With r2SCAN on HSE06 geometries, we obtain for interstitial Si in 3C-SiC in F-43m (3C polytype, charge +2, spin 1, about C3v symmetry, nucleus: C with 4 Si at 1.82 to 1.90 Å, 3.66 Å from the atom with the most spin, mean of 9 alike) (remark: the ground state is unsure; the cell is far too small for this state; in a test radical the isotropic part was over 25% off the all-electron value) an isotropic ¹³C hyperfine coupling a of 12.1 MHz and an axial ¹³C hyperfine coupling b (A∥ = a + 2b) of 0.04 MHz.